Computed values

r²SCAN gives CuNiP2 (P-3m1) a formation energy of -0.20 eV/atom.
HSE gives CuCo2Ti2 (Immm) (cell parameters taken from Ti2Co2Al) a density of states within about 0.2 eV of the Fermi level of 0.693 states/eV per atom.